{"formula": "Mg2Y3Sn", "sg": "P-3m1", "case": "(0001) plane strained biaxially by +2.4%", "xc": "r2SCAN", "density of electronic states g(E) within roughly 0.2 eV on either side of the Fermi level [states/eV per atom]": 0.620, "elastic strain energy [meV/atom]": 12.43, "average in-plane stress (σxx + σyy)/2 (tensile > 0) [GPa]": 3.019}